First-principles data

Within GFN1-xTB (tight binding), Al3P2As in P3m1 is found to have an elastic stiffness constant C44 of 29.80 GPa, a Poisson's ratio (Hill) of 0.286, an empirical Vickers hardness estimate of 5.214 GPa, a v_L (polycrystal) of 6.407 km s⁻¹, an isotropic aggregate V_S of 3.506 km s⁻¹ and an elastic-constant Debye temperature T_D of 418.8 K.